Computed values

Rb₂MnAs₂ (space group Ibam)
functional: r²SCAN
remark: the magnetic order is undecided
net spin moment: 0.60 μB/atom

Dy₂NiSb₄ (space group P4̄m2)
functional: r2SCAN+rVV10
remark: 4f moments left out
net spin moment: 0.00 μB/atom

Au₈Sc₇RhS₁₆ (space group R3̄m)
functional: r2SCANh
net spin moment: 0.00 μB/atom

AgCo₇Ge₈Te₈ (space group P1)
functional: r²SCAN
remark: the magnetic order is undecided
net spin moment: 0.02 μB/atom

Lu₂Pt (space group Pnma)
functional: r²SCAN
net spin moment: 0.00 μB/atom

Mg₇HgCd₁₆S₂₄ (space group Pm)
functional: r2SCANh
net spin moment: 0.00 μB/atom

PtIn₆Ga₂O₈ (space group Fm3̄m)
functional: r²SCAN
net spin moment: 0.00 μB/atom

calcium metasilicate (CaSiO₃) (space group P2₁/c)
functional: r2SCAN+rVV10
net spin moment: 0.00 μB/atom

YZr₂Pd₉ (space group P4/mmm)
functional: r²SCAN
net spin moment: 0.00 μB/atom

CuSn₁₂Si₁₆P₃ (space group P1)
functional: r²SCAN
net spin moment: 0.00 μB/atom

Sc4S5 (space group I4/m)
functional: r²SCAN
net spin moment: 0.00 μB/atom

Rb₂SiSb₂ (space group Ibam)
functional: r²SCAN
net spin moment: 0.00 μB/atom

Ce₄Ge₂Bi (space group I4̄2d)
functional: r2SCAN+rVV10
net spin moment: 0.71 μB/atom

CaZn₃ (space group Cmcm)
functional: r²SCAN
net spin moment: 0.00 μB/atom

Hf₂TiN₂ (space group P6₃mc)
functional: r²SCAN
net spin moment: 0.00 μB/atom

Cu8Mg16In7TaSe32 (space group P1)
functional: r2SCAN+rVV10
remark: the magnetic order is undecided
net spin moment: 0.03 μB/atom

SnMo2O8 (space group P2/c)
functional: HSE06
net spin moment: 0.00 μB/atom

PbLa₂Te₄ (space group I4̄2d)
functional: r²SCAN
net spin moment: 0.00 μB/atom

MnCo5 (space group Cmmm)
functional: r²SCAN
net spin moment: 2.08 μB/atom

ScSF (space group Cmcm)
functional: r²SCAN
net spin moment: 0.00 μB/atom

Ir₂HfSi (space group Pnma)
functional: r²SCAN
net spin moment: 0.00 μB/atom

KY₂AgS₄ (space group Cmcm)
functional: r2SCAN+rVV10
net spin moment: 0.00 μB/atom

BaOsGa₃ (space group Pm3̄m)
functional: r²SCAN
net spin moment: 0.00 μB/atom

MgHgTe₂ (space group I4̄2d)
functional: r²SCAN
net spin moment: 0.00 μB/atom